According to r²SCAN, Sc5AsS4 (space group Immm, no. 71) has a volume of 18 Å³/atom.